First-principles data

When Zr₄RuRh₃ [Amm2] is calculated with PET-OMAD-S (machine-learned potential) (remark: doubtful: the cell and its end members may not have kept one structure), the formation energy referenced to the Cmcm phases of ZrRh and ZrRu is -16.98 meV/atom.
We ran r2SCAN+rVV10 on Zr2RuRh [Amm2] (remark: doubtful: the cell and its end members may not have kept one structure) and found that its formation energy referenced to the Cmcm phases of ZrRh and ZrRu is -19.63 meV/atom.